First-principles data

MgZnSe₂ (space group R3m), -3% biaxial strain in the (0001) plane by optPBE-vdW -> strain energy 14.70 meV/atom, average in-plane normal stress (+ tensile, − compressive) -3.134 GPa
PbMgC₂O₆ (space group R3̄) by PBEsol (remark: without LO-TO splitting) -> maximum zone-center phonon frequency (no LO-TO splitting) 1424 cm^-1